Simulation summary

TaPd15Sn4 [P4/mmm] / r²SCAN / electrons per atom (filled shells, Sn 5p): 2.4 / band centre from the Fermi level (filled shells, Sn 5p): -4.52 eV
HgWO3F2 [P21/m] / r²SCAN / volume: 15 Å³/atom
Ca6Si5N2 [Pmmn] / r²SCAN / electrons per atom (filled shells, Si 3p): 3.3 / band centre from the Fermi level (filled shells, Si 3p): -2.87 eV / electrons per atom (filled shells, N 2p): 4.7 / band centre from the Fermi level (filled shells, N 2p): -3.67 eV
Ho2Ni3B6 [Cmmm] / r²SCAN (remark: metallic, and in good metals electrons carry most of the heat) / bulk over shear modulus: 1.34 / longitudinal sound speed: 6.93 km/s / transverse sound speed: 4.24 km/s / mean sound speed: 4.68 km/s / Debye temperature: 639 K / minimum lattice thermal conductivity: 1.8 W/(m K)
MgPt2RhO6 [Cmmm] / r²SCAN / calculated band gap with spin-orbit coupling: 0.00 eV
Hf2NbN3 [C2/m] / r²SCAN / states at the Fermi level: 0.33 per eV per atom
YAu2Zn6 [P4/mmm] / r²SCAN / states at Fermi level with spin-orbit coupling: 0.36 per eV per atom
Ta6W3Ru [P21/m] / r²SCAN / elastic constant (C11): 360 GPa / elastic constant (C12): 197 GPa / elastic constant (C13): 193 GPa / elastic constant (C22): 356 GPa / elastic constant (C23): 200 GPa / elastic constant (C33): 360 GPa
TaFe2Pd9 [P4/mmm] / r²SCAN / sizes of spin moments (with spin-orbit coupling, Fe): 3.63 μB
CoGaIO6 [P-31c] / r²SCAN / energy of formation: -1.0 eV/atom
C11H19Cl2NO3RuS2 [P-1] / r²SCAN+rVV10 / volume: 11 Å³/atom
EuCuSb [P63/mmc] / r²SCAN / mean Bader basin volume (Eu): 21.1 Å³ / mean Bader basin volume (Cu): 18.9 Å³ / mean Bader basin volume (Sb): 34.0 Å³
La6Ni2Al [Immm] / r²SCAN / permittivity at 633 nm (ε1): -6.3 / permittivity at 633 nm (ε2): 21
Cs4GaI5 [I4] / r²SCAN+rVV10 / electrons per atom (filled shells, Cs 5p): 6.0 / band centre from the valence band top (filled shells, Cs 5p): -7.59 eV / electrons per atom (filled shells, Ga 4s): 1.9 / band centre from the valence band top (filled shells, Ga 4s): -3.11 eV / electrons per atom (filled shells, Ga 4p): 1.0 / electrons per atom (filled shells, I 5p): 5.6
PdSbO4 [I41md] / r²SCAN / mean Bader charge (Pd): 1.39 e / mean Bader charge (Sb): 3.06 e / mean Bader charge (O): -1.11 e
Na2YbP2O7 [P-1] / HSE / calculated band gap: 2.0 eV
PtV4S8 [P63/mmc] / r²SCAN / mean Bader charge (Pt): 0.42 e / mean Bader charge (V): 1.43 e / mean Bader charge (S): -0.77 e
ScHf3Ni2 [Pmc21] / r²SCAN / unscreened plasma energy of free electrons: 2.44 eV / least unscreened plasma energy over polarisations: 1.66 eV / lowest plasmon: 16.08 eV / sunlight absorbed by an opaque piece: 47 % / daylight through a 10 nm film: 28 % / width of hyperbolic range: 0.00 eV
BaMgGeS4 [P21/m] / r²SCAN with spin–orbit coupling / valence spin splitting: 0.00 meV / valence spin splitting coefficient α: 0.00 eV Å / conduction spin splitting: 0.00 meV / conduction spin splitting coefficient α: 0.00 eV Å
Ba2CrCl6 [P21/c] / r²SCAN+U+rVV10 / nearest neighbours (Cr–Cl): 2.39 Å / nearest neighbours (Ba–Cl): 3.11 Å
Cs2NaCu2Cl6 [C2/m] / r²SCAN+U+rVV10 / nearest neighbours (Cu–Cl): 2.19 Å / nearest neighbours (Na–Cl): 2.71 Å / nearest neighbours (Cs–Cl): 3.50 Å
LiCaSn [P-6m2] / r²SCAN (remark: metallic, and in good metals electrons carry most of the heat) / electronic thermal conductivity by Wiedemann Franz at 300 K: 14 W/(m K) / bulk over shear modulus: 1.23 / longitudinal sound speed: 4.48 km/s / transverse sound speed: 2.80 km/s / mean sound speed: 3.08 km/s / Debye temperature: 314 K / minimum lattice thermal conductivity: 0.66 W/(m K)
WPd6Au [P4/mmm] / r²SCAN / colour CIELAB (L*): 85 / colour CIELAB (a*): 1 / colour CIELAB (b*): 2 / colour CIELAB (C*): 2
La4Ir2Ag [R-3m] / r²SCAN+rVV10 / states at the Fermi level: 0.73 per eV per atom
Cu4MgGa2Al2O4(AsO4)4 [P1] / r²SCAN+U / electrons per atom (filled shells, Al 3p): 0.7 / band centre from the Fermi level (filled shells, Al 3p): -6.02 eV / electrons per atom (filled shells, As 4s): 0.5 / band centre from the Fermi level (filled shells, As 4s): -11.31 eV / electrons per atom (filled shells, As 4p): 1.2 / band centre from the Fermi level (filled shells, As 4p): -7.47 eV
CoSnS [P21/c] / r²SCAN / shear modulus: 84.0 GPa / Young's modulus: 204 GPa / Poisson ratio: 0.21 / density: 7.03 g/cm³ / hydrostatic bulk modulus: 119 GPa / universal anisotropy index: 0.38
CaHfZnSb3 [P21/m] / r²SCAN+rVV10 / colour CIELAB (L*): 71 / colour CIELAB (a*): 0.00 / colour CIELAB (b*): -1 / colour CIELAB (C*): 1
ZnMnScS4 [Imma] / r²SCAN (remark: elastically unstable) / density: 3.56 g/cm³
CsRbGa2H8 [R-3m] / r²SCAN with spin–orbit coupling / valence split off energy: 0.087 eV / valence spin splitting: 0.00 meV / valence spin splitting coefficient α: 0.00 eV Å / conduction spin splitting: 0.00 meV / conduction spin splitting coefficient α: 0.00 eV Å
TaVMn4 [F-43m] / r²SCAN / field gradient Vzz (Ta): 0.51 ×10²¹ V/m² / field gradient's asymmetry (Ta): 0.00 / quadrupole coupling size (Ta): 39.0 MHz / highest NQR line (Ta): 8.36 MHz / field gradient Vzz (V): 0.75 ×10²¹ V/m² / field gradient's asymmetry (V): 0.00
SrIr2GaSn [P4/nmm] / r²SCAN / mean Bader charge (Sr): 1.42 e / mean Bader charge (Ir): -1.20 e / mean Bader charge (Ga): 0.48 e / mean Bader charge (Sn): 0.50 e
Sc12Fe6Al [Im-3] / r²SCAN / field gradient Vzz (Al): 0.00 ×10²¹ V/m²